Computed values

Q: What does DFT (PBE) give for an O_i⁰ center in zinc tungsten oxide (ZnWO4) (space group P2/c) (24-atom simulation cell)?
A: The maximum change in position of a host atom is 0.641 Å.

Q: What does DFT (PBEsol) give for a Zn_Si⁰ center in zinc silicon nitride (ZnSiN2) (space group R3m) (28-atom simulation cell)?
A: The maximum change in position of a host atom is 0.234 Å.

Q: What does DFT (PBEsol) give for a v_C⁰ center (site 2 of 3) in Si7C3Ge4 (space group R3m) (42-atom simulation cell)?
A: The maximum change in position of a host atom is 1.287 Å.

Q: What does r2SCAN+D3(BJ) give for a H_i⁰ center in ordered Sb2Se1.25S1.75 (space group Pm) (40-atom simulation cell)?
A: The maximum change in position of a host atom is 0.230 Å.

Q: What does PBE+D3(BJ) give for a Li_i⁰ center in romarchite (tin(II) oxide) (32-atom simulation cell, -0.75% equibiaxial strain parallel to (001))?
A: The maximum change in position of a host atom is 0.234 Å.

Q: What does DFT (PBE) give for a C_i⁰ center in L12 WCo3 (32-atom simulation cell)?
A: The maximum change in position of a host atom is 0.066 Å.

Task: estimate the DFT (PBEsol) result for a Zn_i⁰ center in MgCdZnO3 (space group Cm) (36-atom simulation cell).
Answer: maximum change in position of a host atom 0.340 Å

Q: What does DFT (PBEsol) give for a neutral O interstitial in InGa4AlN6 (space group Cm) (36-atom cell)?
A: The maximum change in position of a host atom is 0.694 Å.

Task: estimate the DFT (PBE) result for a neutral O vacancy (site 1 of 4) in YNbO4 (space group P21) (24-atom cell).
Answer: maximum change in position of a host atom 0.360 Å

Task: estimate the PBE+D3(BJ) result for a neutral H interstitial in TlGaSe2 (space group P-6m2) (32-atom cell).
Answer: maximum change in position of a host atom 1.599 Å

Task: estimate the DFT (PBE) result for a neutral In interstitial in InGaN2 (space group R3m) (28-atom cell).
Answer: maximum change in position of a host atom 2.127 Å

Task: estimate the DFT (PBEsol) result for a Cu_i⁰ center in ordered PbSe0.6Te0.4 (space group C2/m) (30-atom simulation cell).
Answer: maximum change in position of a host atom 0.225 Å

Q: What does DFT (LDA) give for a neutral H interstitial in HfTi3O8 (space group Pm) (24-atom cell)?
A: The maximum change in position of a host atom is 0.338 Å.

Task: estimate the DFT (PBEsol) result for a F_i⁰ center in calcium difluoride (CaF2) (space group I4/mmm) (24-atom simulation cell, +1.5% equibiaxial strain parallel to (001)).
Answer: maximum change in position of a host atom 0.086 Å

Q: What does DFT (PBE) give for a v_O⁰ center (next to 2 Si) in ordered WGe0.5Si0.5O4 (space group Pmmm) (36-atom simulation cell)?
A: The maximum change in position of a host atom is 0.782 Å.

Q: What does PBE+D3(BJ) give for a neutral Li interstitial in MoSSe (space group P-6m2) (36-atom cell)?
A: The maximum change in position of a host atom is 1.420 Å.

Task: estimate the DFT (PBE) result for a neutral O interstitial in PdNi3Si4 (space group P21/m) (32-atom cell).
Answer: maximum change in position of a host atom 0.589 Å

Q: What does DFT (r2SCAN) give for an Au_i⁰ center in SrAu2O4 (space group I41/a) (28-atom simulation cell)?
A: The maximum change in position of a host atom is 0.754 Å.

Task: estimate the DFT (r2SCAN) result for an As_i⁰ center in InAlAsBi (space group Pm) (32-atom simulation cell).
Answer: maximum change in position of a host atom 1.295 Å

Task: estimate the DFT (PBEsol) result for a Ca_i⁰ center in Ca2ZnN2 (space group I4/mmm) (25-atom simulation cell).
Answer: maximum change in position of a host atom 1.048 Å

Task: estimate the PBE+D3(BJ) result for a Se_i⁰ center in CdI2-type stannic selenide (27-atom simulation cell).
Answer: maximum change in position of a host atom 0.698 Å

Task: estimate the rev-vdW-DF2 result for a S_i⁰ center in MoReSn2S8 (space group Pmm2) (24-atom simulation cell).
Answer: maximum change in position of a host atom 2.651 Å

Task: estimate the DFT (r2SCAN) result for a neutral Li interstitial in MgCdZn2O4 (space group Pm) (32-atom cell).
Answer: maximum change in position of a host atom 0.251 Å

Q: What does rev-vdW-DF2 give for a neutral W interstitial in W2SeTe3 (space group P3m1) (24-atom cell)?
A: The maximum change in position of a host atom is 1.360 Å.